r2SCAN meta-GGA predicts that Zn2Mg6Sr in P4/mmm has an interband ε_2 at 0.5 eV of 68, an interband ε_2 at 0.75 eV of 49, an interband ε_2 at 1 eV of 35, an interband ε_2 at 1.25 eV of 35, an interband ε_2 at 1.5 eV of 20 and an interband ε_2 at 2 eV of 17.
r2SCAN meta-GGA predicts that AlPtNiTi in F-43m has an interband ε_2 at 0.5 eV of 35, an interband ε_2 at 0.75 eV of 52, an interband ε_2 at 1 eV of 23, an interband ε_2 at 1.25 eV of 15, an interband ε_2 at 1.5 eV of 18 and an interband ε_2 at 2 eV of 16.